Simulation summary

According to r²SCAN+rVV10, RbNiBi3 [P63/mmc] has a volume per atom of 30 Å^3/atom. According to r2SCAN meta-GGA, ErMgRuH6 [F-43m] has a volume per atom of 9 Å^3/atom. According to r2SCAN meta-GGA, Hf3CoNi2Ga3 [P-62m] has a volume per atom of 15 Å^3/atom. At the DFT (PBE) level, Ni2SiP [P212121] shows a volume per atom of 13 Å^3/atom. According to r²SCAN+rVV10, Fe(OH)Cl [C2/m] has a volume per atom of 13 Å^3/atom. At the r²SCANh level, double perovskite Ba2ScNbO6 shows a volume per atom of 14 Å^3/atom. At the DFT (PBE) level, MoNi7 [Fm-3m] shows a volume per atom of 11 Å^3/atom. At the r²SCAN+rVV10 level, Sr2AsI [R-3m] shows a volume per atom of 35 Å^3/atom.